First-principles data

Q: What does r2SCAN+rVV10 give for Co2MnO5(OH) in Cm?
A: The net magnetization is 0.00 μB/atom.

Task: estimate the r2SCAN+rVV10 result for BaSbF5 in Pbcm.
Answer: net magnetization 0.00 μB/atom

Q: What does r²SCAN give for La5Al12 in C2/m?
A: The net magnetization is 0.00 μB/atom.

Task: estimate the r²SCAN result for Pr2MnCoC2 in P42/mcm (remark: 4f moments left out).
Answer: net magnetization 0.00 μB/atom